According to RPBE + defect scattering theory, off-center substitutional H at the Al site in Ni-Al compound Ni$_2$Al$_3$ (P$\bar{3}$m1) (Al site with multiplicity 1 and Wyckoff letter a) (remark: not checked against measurements) has a Tr(Δρ$_0$)/(3c) (c → 0) of 11.0 μΩ cm per at.%. At the LAK + defect scattering theory level, Ni on Al's site in Al3Zr (I4/mmm) (the 4c Al site, D023 structure) (remark: not checked against measurements; may not be converged with the cell's size) shows a Tr(Δρ$_0$)/(3c) (c → 0) of 13.9 μΩ cm per at.%. At the RPBE + defect scattering theory level, the Co$_\text{Si}$ defect in tungsten disilicide (I4/mmm) (remark: not checked against measurements; only the initial slope, as a whole at.% may add far less; may not be converged with the cell's size; spin-orbit coupling would change it; the functionals differ widely) shows a Tr(Δρ$_0$)/(3c) (c → 0) of 182 μΩ cm per at.%. According to LAK + defect scattering theory, the C$_\text{i}$ defect in Al-Lu compound Al$_3$Lu (Pm$\bar{3}$m) (remark: not checked against measurements) has a Δρ$_0$/c in the dilute limit of 14.6 μΩ cm per at.%.